lone aluminum adatom at an A step on Al(111) whose edge has antimony in every second site; transition-state theory on r²SCAN+rVV10 (remark: this method missed its lab check on barriers; the adatom is metastable, as it's lower once it enters or rearranges the surface; the added element's arrangement is assumed); k_edge per path for hopping along the step foot (T = 25 °C) 1.2e+08 s⁻¹; k_edge per path for hopping along the step foot (T = 100 °C) 9.3e+08 s⁻¹; k_edge per path for hopping along the step foot (T = 250 °C) 9.9e+09 s⁻¹; k_edge per path for hopping along the step foot (T = 400 °C) 3.7e+10 s⁻¹
a single Co adatom at a close-packed step of Rh(100); transition-state theory on RPBE with PBEsol's prefactor (remark: the same calculation in r2SCAN+rVV10 missed its lab check on barriers); k_edge per path for hopping along the step foot (T = 25 °C) 70 s⁻¹; k_edge per path for hopping along the step foot (T = 100 °C) 11000 s⁻¹; k_edge per path for hopping along the step foot (T = 250 °C) 3.8e+06 s⁻¹; k_edge per path for hopping along the step foot (T = 400 °C) 9.6e+07 s⁻¹